Calculated properties

Fe₄Ni₇Pt₃ [P4/mmm, #123]
functional: LDA
density of states within about 0.4 eV of the Fermi energy: 1.255 states/eV per atom
spin polarisation in the vicinity of the Fermi level: -32.17 %
largest atomic spin magnetic moment: 2.575 Bohr magnetons

CrPt₂ [Fmmm, #69], neutral Pt vacancy defect (VPt), 36-atom supercell
functional: PBEsol
remark: doubtful: it relaxed to a cell whose proportions differ from the given one's by over 8%
density of states within about 0.4 eV of the Fermi energy: 0.768 states/eV per atom
spin polarisation in the vicinity of the Fermi level: -0.09 %
total spin moment per cell: 0.256 Bohr magnetons
largest atomic spin magnetic moment: 2.193 Bohr magnetons

Au₂Ca₂PSb [P3m1, #156], substitutional S impurity at the Sb site (SSb), substitution level 1/9
functional: vdW-DF-C09
density of states within about 0.4 eV of the Fermi energy: 0.300 states/eV per atom

As₂PS₆ [P-31m, #162]
functional: rev-vdW-DF2
density of states within about 0.4 eV of the Fermi energy: 0.308 states/eV per atom
VRH shear modulus G: 13.88 GPa
Hill-averaged Young's modulus: 36.18 GPa
Γ-point frequency of the computational cell's topmost phonon branch: 431.9 1/cm
ν (Hill average): 0.304

CaPd₁₂Sn₃ [P4/mmm, #123], substitutional Sb impurity at the Sn site (SbSn) (site 2 of 2), substitution level 1/6
functional: PBEsol
density of states within about 0.4 eV of the Fermi energy: 0.495 states/eV per atom

Al₃Si₂Y₂ [C2/m, #12]
functional: HSE06
density of states within about 0.4 eV of the Fermi energy: 0.238 states/eV per atom

Ta7Cr [R-3m], neutral Ta vacancy (site 1 of 3), 32-atom cell
functional: HSE06
density of states within about 0.4 eV of the Fermi energy: 0.920 states/eV per atom

rocksalt gallium telluride [Fm-3m, #225], substitutional I impurity at the Te site (ITe), substitution level 1/16
functional: r2SCAN
density of states within about 0.4 eV of the Fermi energy: 0.390 states/eV per atom